DFT results

1. CaV₂O₄ (C222₁): r2SCAN+U electron effective mass 19.00 electron masses
2. ZnC₂H₆ (P2₁/c): r2SCAN+rVV10 electron effective mass 0.97 electron masses
3. C₁₆H₁₂O₅S (P1̄): r2SCAN+rVV10 electron effective mass 18.00 electron masses
4. LaMnF₅ (C2/c): r2SCAN+U electron effective mass 40.00 electron masses
5. Rb2Sc4O7 (P-31m): DFT (r2SCAN) electron effective mass 1.50 electron masses
6. CuZnCoF₆ (C2/c): r2SCAN+U electron effective mass 7.00 electron masses
7. CsRbSiS₃ (C2/m): r2SCAN+rVV10 electron effective mass 1.20 electron masses
8. bismuth telluride iodide (P3m1): r2SCAN+rVV10 electron effective mass 0.37 electron masses